We ran r²SCAN on Ti4PtLi (P4/mmm) and found that its theoretical density is 6.502 g cm⁻³, its mean NN distance is 2.773 Å, its unit cell dimension a is 3.057 Å, its c-axis lattice parameter is 10.76 Å and its average nearest-neighbor distance at the 12-coordinate Li site is 2.979 Å.

In the lab, SbSeI (Pnma) shows a density of 5.88 g/cm³ (298 K, X-ray). We ran rev-vdW-DF2 on SbSeI (P6_3mc) and found that its theoretical density is 5.481 g cm⁻³, its mean NN distance is 2.944 Å, its unit cell dimension a is 4.133 Å, its c-axis lattice parameter is 13.42 Å and its average nearest-neighbor distance at the 3-coordinate I site is 3.200 Å.

When Hf2TiN (Cmmm) is calculated with r²SCAN, the theoretical density is 10.61 g cm⁻³, the mean NN distance is 2.178 Å, the unit cell dimension a is 4.572 Å, the b-axis length is 9.165 Å, the c-axis lattice parameter is 3.128 Å and the average nearest-neighbor distance at the 2-coordinate Ti site is 2.286 Å.

We ran r²SCAN on MgAuCu2 (I4/mmm) and found that its theoretical density is 10.07 g cm⁻³, its mean NN distance is 2.726 Å, its unit cell dimension a is 3.856 Å and its average nearest-neighbor distance at the 12-coordinate Au site is 2.728 Å.

When NbRu3 (P6_3/mmc) is calculated with r²SCAN, the theoretical density is 11.32 g cm⁻³, the mean NN distance is 2.701 Å, the unit cell dimension a is 5.551 Å, the c-axis lattice parameter is 4.353 Å and the average nearest-neighbor distance at the 12-coordinate Nb site is 2.741 Å.

We ran r²SCAN on chalcopyrite CuBSe2 and found that its theoretical density is 5.703 g cm⁻³, its mean NN distance is 2.163 Å, its unit cell dimension a is 5.289 Å, its c-axis lattice parameter is 9.671 Å and its mean B–neighbor distance (4 nearest neighbors) is 2.090 Å.

When In3AlAs3Sb (Pm) is calculated with r²SCAN, the theoretical density is 5.211 g cm⁻³, the mean NN distance is 2.586 Å, the unit cell dimension a is 7.481 Å, the b-axis length is 4.318 Å, the c-axis lattice parameter is 7.509 Å and the conventional-cell β is 109.4 deg.

We ran r²SCAN on HfCo2In (Fm-3m) and found that its theoretical density is 11.39 g cm⁻³, its mean NN distance is 2.690 Å, its unit cell dimension a is 6.212 Å and its average nearest-neighbor distance at the 8-coordinate Hf site is 2.690 Å.

We ran HSE on Cs2SrPbCl6 (Fm-3m) and found that its theoretical density is 3.457 g cm⁻³, its mean NN distance is 3.086 Å, its unit cell dimension a is 11.41 Å and its average nearest-neighbor distance at the 6-coordinate Pb site is 2.857 Å.

We ran HSE on InNbS4 (P2/c) and found that its theoretical density is 4.325 g cm⁻³, its mean NN distance is 2.401 Å, its unit cell dimension a is 5.720 Å, its b-axis length is 7.308 Å, its c-axis lattice parameter is 6.174 Å and its conventional-cell β is 91.47 deg.

When KBO2 (R-3c) is measured, the density is 2.3 g/cm³ (298 K). When KBO2 (I-42d) is calculated with r²SCAN, the theoretical density is 3.400 g cm⁻³, the mean NN distance is 1.789 Å, the unit cell dimension a is 4.852 Å, the c-axis lattice parameter is 6.796 Å and the average nearest-neighbor distance at the 4-coordinate K site is 2.673 Å.

We ran r²SCAN on Y3RuNi2 (P4/mmm) and found that its theoretical density is 6.966 g cm⁻³, its mean NN distance is 2.914 Å, its unit cell dimension a is 3.378 Å, its c-axis lattice parameter is 10.14 Å and its average nearest-neighbor distance at the 14-coordinate Ni site is 3.119 Å.

When PtPd2 (Cmcm) is calculated with r²SCAN, the theoretical density is 15.05 g cm⁻³, the mean NN distance is 2.750 Å, the unit cell dimension a is 3.945 Å, the b-axis length is 11.73 Å, the c-axis lattice parameter is 3.890 Å and the average nearest-neighbor distance at the 12-coordinate Pd site is 2.769 Å.

We ran GGA-PBEsol on La2BiAs (R-3m) and found that its theoretical density is 7.366 g cm⁻³, its mean NN distance is 3.123 Å, its unit cell dimension a is 4.452 Å, its c-axis lattice parameter is 22.13 Å and its average nearest-neighbor distance at the 6-coordinate Bi site is 3.252 Å.

We ran r²SCAN on Y4SbS3 (Cmmm) and found that its theoretical density is 5.110 g cm⁻³, its mean NN distance is 2.794 Å, its unit cell dimension a is 8.113 Å, its b-axis length is 11.42 Å, its c-axis lattice parameter is 4.023 Å and its average nearest-neighbor distance at the 6-coordinate Sb site is 2.985 Å.

We ran r²SCAN on Y4Zr2CN5 (C2/m) and found that its theoretical density is 6.162 g cm⁻³, its mean NN distance is 2.347 Å, its unit cell dimension a is 17.80 Å, its b-axis length is 3.390 Å, its c-axis lattice parameter is 5.866 Å and its conventional-cell β is 109.2 deg.

We ran GGA-PBEsol on SnPb3C2Ge2 (Pmm2) and found that its theoretical density is 7.903 g cm⁻³, its mean NN distance is 2.405 Å, its unit cell dimension a is 3.841 Å, its b-axis length is 4.124 Å, its c-axis lattice parameter is 12.07 Å and its average nearest-neighbor distance at the 2-coordinate Pb site is 2.374 Å.

When SrCaSF2 (I4mm) (1 + 1 superlattice) is calculated with r²SCAN, the theoretical density is 3.658 g cm⁻³, the mean NN distance is 2.501 Å, the unit cell dimension a is 3.797 Å, the c-axis lattice parameter is 12.46 Å, the mean Ca–neighbor distance (4 nearest neighbors) is 2.295 Å and the mean Sr–neighbor distance (4 nearest neighbors) is 2.447 Å.

We ran r²SCAN on ordered In0.8Al0.2Sb (R3m) and found that its theoretical density is 5.347 g cm⁻³, its mean NN distance is 2.784 Å, its unit cell dimension a is 4.583 Å, its c-axis lattice parameter is 56.09 Å and its average nearest-neighbor distance at the 4-coordinate Sb site is 2.806 Å.

We ran r²SCAN on Ti3C2 (R-3m) and found that its theoretical density is 4.611 g cm⁻³, its mean NN distance is 2.102 Å, its unit cell dimension a is 3.072 Å, its c-axis lattice parameter is 22.16 Å and its first-shell ⟨d⟩ at the Ti site is 2.137 Å.

When Sb4O4SeS (Pm) is calculated with r2SCAN+D3(BJ), the theoretical density is 4.982 g cm⁻³, the mean NN distance is 2.100 Å, the unit cell dimension a is 5.647 Å, the b-axis length is 3.507 Å, the c-axis lattice parameter is 11.18 Å and the conventional-cell β is 94.93 deg.

When Mg2CuAgAl2 (C2/m) is calculated with r²SCAN, the theoretical density is 4.515 g cm⁻³, the mean NN distance is 2.704 Å, the mean Cu–neighbor distance (12 nearest neighbors) is 2.838 Å and the mean Ag–neighbor distance (12 nearest neighbors) is 2.837 Å.

We ran r²SCAN on Ca2ZnY (P4mm) and found that its theoretical density is 3.075 g cm⁻³, its mean NN distance is 3.233 Å, its unit cell dimension a is 3.652 Å, its c-axis lattice parameter is 9.492 Å and its average nearest-neighbor distance at the 12-coordinate Zn site is 3.296 Å.

We ran r²SCAN on BaCu2 (P6/mmm) and found that its theoretical density is 5.958 g cm⁻³, its mean NN distance is 2.800 Å, its unit cell dimension a is 4.359 Å, its c-axis lattice parameter is 4.479 Å and its average nearest-neighbor distance at the 3-coordinate Cu site is 2.516 Å.